Computed values

crystal & space group & system & functional & remark & result \\
\hline
PdPtSe₂S₂ & P2₁/c, monoclinic & (010) surface plane, thickness t = 8.3 Å & LDA & - & surface energy γ 0.61 J/m^2 \\
TaMoS2Se2 & P-6m2 & Cl substituting for S, under -3% of biaxial strain in the (0001) plane (on the ordered crystal's own axes), 1 in 8 & PBE+D3(BJ) & - & substitution energy E_sub 0.93 eV \\
Zn₃Cd₂MgO₆ & C222, orthorhombic & neutral V_Zn center (site 2 of 2), supercell of 24 atoms & PBE & - & total magnetic moment per cell 2 Bohr magnetons; max. atomic spin moment ms 0.371 Bohr magnetons \\
TiMo6 & P-1 & - & PBEsol & - & DOS near EF (about ±0.4 eV) 0.629 states/eV per atom \\
PbSi₄C₅ & I4̄, tetragonal & neutral Siᵢ center, supercell of 30 atoms & PBE0@PBE & doubtful & theoretical widest gap in the density of states around EF 1.073 eV; theoretical highest occupied to lowest unoccupied eigenvalue gap 1.073 eV \\
GaScO₃ & R3c, rhombohedral & - & GW (G0W0@PBEsol) & - & theoretical band-gap energy 5.65 eV \\
CsSb2S4 & P-1 & - & PET-MAD-S 1.6+D3(BJ) (machine-learned potential) & doubtful: it relaxed to a cell whose proportions differ from the given one's by over 8% & atomic volume 28.3 Å³/atom \\
FeCo & - & slab model of the (110) surface, with a thickness of about 8 Å & PBEsol & - & unit-cell parameter a 2.803 angstrom; lattice parameter b 3.964 angstrom; average nearest-neighbor distance 2.380 angstrom; height difference Δz between the highest and lowest atoms 5.976 angstrom \\
GeSiC & P3m1 & (11-20) surface, 6.7 Å film & PBE & - & average nearest-neighbor distance 1.923 angstrom; slab thickness between the outermost nuclei 7.387 angstrom; minimum nearest-neighbour distance 1.836 angstrom \\
HgCd₂Mg₂Te₂Se₃ & P1, triclinic & - & r2SCAN+D3(BJ)-ATM & - & formation enthalpy -0.80 eV atom⁻¹ \\
InCuGe₂O₆ & R3, rhombohedral & - & r2SCAN & - & DOS near EF (about ±0.4 eV) 0.070 states/eV per atom \\
CdZnTe2 & R3m & (11-20) surface, 8.9 Å film & PBEsol & - & ionization energy 5.26 eV \\
m-zirconia & - & (010) surface plane, thickness t = 7.9 Å & HSE06@PBE & - & ionization energy 4.93 eV \\
InTe & Fm-3m & (001) surface, 18.9 Å film & r2SCAN+SOC & - & DOS near EF (about ±0.2 eV) 0.434 states/eV per atom \\
ordered In₀.₂₅Al₀.₇₅N & P3m1, trigonal & Zn_In center, sublattice concentration 1/4 & PBE & - & unit-cell parameter a 3.199 angstrom; c 10.53 angstrom; average distance from the dopant site to its 4 nearest neighbors 2.016 angstrom; change in average atomic volume -2.087 % \\
PdPtGeSi & P2₁/m, monoclinic & (001) surface plane, thickness t = 18.2 Å & RPBE & doubtful: it includes the strain energy of another functional's geometry & surface energy γ 0.82 J/m^2 \\